DFT results

LDA run on β-SiC(110), d_slab = 15.5 Å, hydrogen termination finished: ionization energy = 5.20 eV
HSE06@PBE run on AlSrGeH(11-20) (P3m1), 8.5 Å thick layer finished: ionization energy = 4.19 eV
optB86b-vdW run on Sn2SeTe (P21/m), sheet, 1 layer finished: ionization energy = 4.42 eV
GGA-PBE run on diamond-cubic Ge (Fd-3m), (001) surface, 5.7 Å film, hydrogen-capped finished: ionization energy = 5.09 eV